When an interstitial H2 in amorphous InGaZnO_x (In:Ga:Zn = 1:3:2) (averaged over sites bordering voids) is calculated with HSE06 + transition-state theory with r²SCAN prefactors (remark: a learned potential made the glass; not checked against measurements), the log10 of the lowest-energy-barrier H2 hop rate per second at 100 °C (charge 0) is -0.9, the log10 of the lowest-energy-barrier H2 hop rate per second at 250 °C (charge 0) is 2.9 and the log10 of the lowest-energy-barrier H2 hop rate per second at 400 °C (charge 0) is 5.0. When LuAu2 in #139 (r2SCAN-relaxed structure) is calculated with LAK + Boltzmann transport with a constant mean free path (remark: not checked against measurements), the orbital MR (B ⊥ I, Bλ = 100 T nm, three-axis average) is 0.48 %, the orbital MR (B ⊥ I, Bλ = 1000 T nm, three-axis average) is 19 %, the longitudinal orbital MR (three-axis average, field × mean free path = 100 T nm) is 0.24 % and the longitudinal orbital MR (three-axis average, field × mean free path = 1000 T nm) is 10 %. When Sn on Si's site in NiSi in Pnma (rich limits set by the pure elements or spontaneous vacancies, ignoring other compounds) is calculated with PBEsol on r²SCAN geometries (remark: not checked against measurements), the dissolution energy of Sn from bulk Sn (Ni-rich) is 0.25 eV and the dissolution energy of Sn from bulk Sn (Si-rich) is 1.43 eV. When polar orthorhombic ZrO2 doped with 12.5% Ce (cation-site basis), dopant-ordered by filling adjacent cation planes perpendicular to the Pca2_1 c axis in turn (polarization flipped uniformly in a stress-free Zr28Ce4O64 cell, Pbcm route with oxygen moving to the other side of the cation planes) is calculated with DFT (PBEsol) (remark: the same calculation in r2SCAN+rVV10 missed its lab check; real films switch at far lower fields), the theoretical intrinsic coercivity from the steepest slope of the polarization-reversal path, forward is 13.5 MV/cm and the intrinsic coercive field for backward switching, from the steepest slope of the energy path is 13.5 MV/cm. When O adatom on clean Cu(111) (θ = 1.14 nm⁻²) is calculated with vdW-DF2, the shortest bond length between an O atom of the adsorbate and an Cu atom of the surface is 1.92 angstrom. We ran RPBE//r²SCAN+rVV10 on the etch step (*O)2ZrF2 + HCl(g) → (*O)ZrClF2···*OH (HCl adding across the Zr-O back bond; once the site has reacted with 1 HF; Zr in place of the reacting Si atom; the site also has a dative bond to *OH) on (101)-oriented α-cristobalite SiO2 with 4.9 single surface silanol groups per square nanometer (1.63 nm² supercell) (remark: not checked against measurements) and found that its energy of adsorption before reaction (negative = favourable) is 0.05 eV, its relative energy of the product (separated reactants = 0) is -0.02 eV and its reaction energy E_rxn of product formation at the best site located, referenced to infinitely separated reactants is -0.16 eV. We ran r²SCAN ΔSCF on a S–Sn defect pair (S_O–Sn_Zn) in B4 ZnO (charge +2, atom: Sn with 4 O at 2.00 to 2.15 Å and 1 S at 2.41 Å, part of the defect) (remark: such values missed their lab check, which had only other elements) and found that its Sn 3d BE shift referenced to the tin-on-zinc defect with charge +2 is -0.48 eV, its initial-state contribution to the Sn 3d core-level shift relative to substitutional Sn on the Zn site in charge state +2 is -0.41 eV and its final-state contribution to the Sn 3d core-level shift relative to Sn on the Zn site in charge state +2 is -0.07 eV. When gaseous Cr(acac)3⁻ (quintet, anion of: tris(acetylacetonato)chromium) is calculated with ωB97X-D3(BJ) (remark: a ground state's spin is unsure), the ZPE correction is 9.182 eV. When a Hf atom (bonded to 4 Cl, and to 3 O of the surface) of intact adsorbed HfCl4 on OH/H2O-terminated AlN(0001) (3:1, one adsorbate on each top Al atom) (θ = 1.00 nm⁻²) is calculated with r²SCAN+rVV10 (remark: the slab has an unscreened polarization field; the surface is metastable, as it has a lower form; at best metastable, as a reacted form is lower; a bond of the surface opens), the smallest bonded Hf–Cl distance is 2.41 angstrom, the Hf-Cl bond length (max) is 2.65 angstrom, the shortest adsorbate–surface Hf–O distance is 2.17 angstrom, the longest Hf–O(surf) bond length is 2.32 angstrom and the height relative to the topmost heavy atom of the surface before adsorption is 1.5 angstrom. When MoCl on Mo(321) with 16.2 preadsorbed Si atoms per nm² (1.11 nm² surface supercell) is calculated with RPBE//rev-vdW-DF2 (remark: the same calculation in rev-vdW-DF2 missed its lab check on clean surfaces), the formation energy relative to Mo(s), HCl(g) and H2(g) is -1.16 eV. We ran r2SCAN meta-GGA on an O atom (bonded to 3 In; 3.03 Å from the defect) at an O vacancy holding two H (charge 0; as two H on metals; the missing O was bonded to 2 In, 1 Ga and 1 Zn; nearest metals In at 1.8 Å, Ga at 2.1 Å, Zn at 2.4 Å, In at 2.4 Å and In at 3.4 Å) in amorphous oxide with a metal composition of In:Ga:Zn = 2:3:1 (remark: not checked against measurements; a learned potential made the glass; with the core hole its sign may differ) and found that its initial-state O 1s core-level binding energy shift relative to the O average in the defect-free film is -0.11 eV and its change in the atom's initial-state O 1s binding energy on introducing the defect is 0.28 eV. When the coincidence interface of Mo(110) with Ti-terminated TiN(111) (commensurate 14:13 interface supercell, rotated 0.8°, TiN strained 0.2%/-2.7%) is calculated with DFT (PBEsol) (remark: not checked against measurements; an idealized interface), the energy per unit area to cleave the Mo just behind its interfacial layer is 6.28 J m⁻².